DFT results

Crystal; System; Method; Remark; E_seg (best site, relative to the matching site in bulk RuAl, negative if bound) [eV]
substitutional Cu on Ru sites at the Σ3 (112)[11̄0] STGB in CsCl-structured RuAl; segregant areal density 1.15 nm^-2; RPBE; not checked against measurements; -0.13